When CuBiSCl2 (Cmcm) is calculated with PBE+D3(BJ) (remark: doubtful), the reciprocal of the direction-averaged inverse hole effective mass is 1.138 m_e.

When rhombohedral Cr2CuScSe6 (R3, No. 146) is calculated with HSE06, the calculated energy band gap is 0.0 eV.